Computed values

4H-silicon carbide, S atom occupying a C lattice site, 4H polytype, hexagonal C site, neutral charge state, defect concentration 1 × 10²⁰ cm⁻³, orientationally averaged by r²SCAN + T-matrix and Boltzmann transport (remark: this method missed its lab check) → lattice thermal conductivity κL at 200 K 454 W m⁻¹ K⁻¹, lattice thermal conductivity κL at 400 K 170 W m⁻¹ K⁻¹, lattice thermal conductivity κL at 600 K 110 W m⁻¹ K⁻¹